Simulation summary

According to HSE06 hybrid DFT, an ultrathin sheet of Bi3SbTeSe5 (remark: doubtful: it includes the strain energy of another functional's geometry) has an energy of mixing from Bi3SbTe6 and Bi3SbSe6 as such sheets of 20.05 meV/atom.